According to HSE06, the (010) facet of Fe4Co in #69 (film thickness 4.0 Å) (remark: doubtful) has a spin polarisation near the Fermi level of -56.25 %. At the PBEsol level, the (11-20) surface of TaNb2VN4 in P-6m2 (5.8 Å film) shows a spin polarisation near the Fermi level of 6.36 % and a maximum site-projected spin moment of 0.582 μ_B. At the PBEsol level, full-Heusler TiCo2Sn (remark: doubtful) shows a spin polarisation near the Fermi level of 38.03 %. According to PBEsol, the (0001) facet of Co2PtNi3 in #166 (film thickness 6.2 Å) (remark: doubtful) has a spin polarisation near the Fermi level of -73.85 %. At the WC level, a (110)-oriented film of MnAu8Cu2 (thickness: approx. 8 Å, indexing: ordered cell, substitution: Hg for outermost Au) (remark: doubtful) shows a spin polarisation near the Fermi level of -4.09 %. At the r²SCAN+rVV10 level, the (110) facet of MgRuCoGe in #216 (film thickness 6.3 Å) shows a spin polarisation near the Fermi level of -9.21 % and a maximum site-projected spin moment of 1.600 μ_B. At the r²SCAN+rVV10 level, Al substituting for Ni in LaNiO3 in R-3c (1 in 8) shows a spin polarisation near the Fermi level of 93.48 %, a net spin magnetisation per cell of 7 μ_B and a maximum site-projected spin moment of 1.198 μ_B. At the TM level, a neutral Sr vacancy (V_Sr) in SrMoF6 in #225 (supercell size: 32 atoms) shows a spin polarisation near the Fermi level of 97.13 %, a net spin magnetisation per cell of 6 μ_B and a maximum site-projected spin moment of 1.785 μ_B. At the HSE06 level, CaZrMn4Si4 in #123 (remark: doubtful: the average over energy may be far from the value at the Fermi level itself, and can even change the other way) shows a spin polarisation near the Fermi level of -26.11 %. According to r²SCAN, a Zn atom occupying a Mn lattice site (Zn_Mn) (site 2 of 3) in Mn4CrO8 in #12 (on 1 of 8 sublattice sites) (remark: not the ground state; doubtful) has a spin polarisation near the Fermi level of 14.72 %. According to HSE06, the (010) surface of Zr3TiVN5 in Imm2 (8.9 Å film) (remark: not the ground state; doubtful) has a spin polarisation near the Fermi level of -40.21 %. At the PBEsol level, TiCrC in #189 shows a spin polarisation near the Fermi level of -26.71 % and a maximum site-projected spin moment of 0.885 μ_B. According to AM05, a Nb atom occupying a U lattice site (Nb_U) (10-fold site) in U3Al2Si3 in #108 (on 1 of 12 sublattice sites) (remark: doubtful: the result may owe much to the strain of another method's geometry) has a spin polarisation near the Fermi level of 10.41 %, a net spin magnetisation per cell of 2.772 μ_B and a maximum site-projected spin moment of 1.326 μ_B. At the HSE06 level, a neutral Ni vacancy (V_Ni) (site 2 of 3) in SrLa2Ni9 in #166 (supercell size: 36 atoms) shows a spin polarisation near the Fermi level of 3.30 % and a maximum site-projected spin moment of 0.934 μ_B. According to HSE06+D3(BJ), neutral antisite Hf on the vanadium sublattice (Hf_V) in HfVS4 in #164 (supercell size: 36 atoms) has a spin polarisation near the Fermi level of 69.24 %. According to HSE06, TaVPd6 in #123 (remark: doubtful: the average over energy may be far from the value at the Fermi level itself, and can even change the other way) has a spin polarisation near the Fermi level of 51.65 %. At the r²SCAN level, a Cr atom occupying a Ti lattice site (Cr_Ti) in NiAs-type titanium monosulfide (on 1 of 18 sublattice sites) shows a spin polarisation near the Fermi level of 1.03 %, a net spin magnetisation per cell of 1.008 μ_B and a maximum site-projected spin moment of 3.465 μ_B. According to r²SCAN, the (001) facet of RhNi4Cu4 in #139 (film thickness 7.0 Å) (remark: doubtful) has a spin polarisation near the Fermi level of -67.77 %. At the r²SCAN level, Mg7TiH16 in #225 (remark: doubtful) shows a spin polarisation near the Fermi level of -10.38 %. At the LDA level, the (100) surface of ZrMnGe2 in P4/nmm (11.2 Å film) (remark: doubtful) shows a spin polarisation near the Fermi level of -10.78 %. According to rev-vdW-DF2, V2TaMoS8 in Imm2 has a spin polarisation near the Fermi level of -13.88 % and a maximum site-projected spin moment of 0.773 μ_B. According to HSE03, the (11-20) facet of CoAuAgSn2 in #156 (film thickness 4.3 Å) (remark: doubtful) has a spin polarisation near the Fermi level of 4.31 %. At the LDA level, a neutral Ir vacancy (V_Ir) in UIrGa5 in #123 (supercell size: 28 atoms) (remark: doubtful) shows a spin polarisation near the Fermi level of 10.49 % and a maximum site-projected spin moment of 1.427 μ_B. According to r²SCAN, a (110)-oriented film of MgPd2Cu (thickness ≈ 11 Å, Mn substituted for the outermost Cu) (remark: doubtful) has a spin polarisation near the Fermi level of -9.61 %.